Computed values

D019 InTi$_3$, uniaxial [1-100] strain of +1% by GGA-PBEsol => V/N 17.5 A^3/atom